DFT results

We ran DFT-PBE on Ag₂CuSn (space group Pmm2, #25) (remark: doubtful: it includes the strain energy of another functional's geometry) and found that its energy of formation is 0.06 eV/atom.
We ran DFT-PBE on a sheet of TaMoTe4 and found that its work function is 4.81 eV.
When NaLiFe2F6 (space group Amm2) (no spin) is calculated with DFT-PBEsol, the volume is 10.0 Å³/atom.
We ran DFT-PBEsol on a 2D form of platinum(IV) selenide (PtSe₂) (+1.5% in-plane biaxial strain) and found that its mean distance to the nearest neighbour is 2.508 Å, its height between the outermost atoms is 2.530 Å, its shortest distance from Pt to its first shell of neighbours is 2.508 Å and its longest distance from Pt to its first shell of neighbours is 2.508 Å.
We ran PW91 on KMgP (space group P4/nmm, #129) and found that its elastic constant C33 is 43.83 GPa, its elastic constant C44 is 14.89 GPa, its Poisson's ratio (Hill average) is 0.226, its longitudinal speed of sound in a polycrystal is 5.364 km/s, its transverse speed of sound in a polycrystal is 3.193 km/s and its elastic Debye temperature is 357.5 K.
When HfZrNbN₃ (space group Imm2, #44) (under biaxial strain of +1.6% in the (001) plane, other dimensions fixed) is calculated with DFT-r2SCAN, the calculated band gap is 0.00 eV.
We ran DFT-PBE on Sn₂STe₃ (space group P3m1, #156) and found that its density of states within about 0.2 eV of the Fermi level is 0.497 states/eV per atom.
When HfZr₃N₄ (space group P-3m1, #164) (ordered, space group P-3m1, 25% unlike pairs) is calculated with DFT-PBEsol, the density of states within about 0.4 eV of the Fermi level is 0.259 states/eV per atom.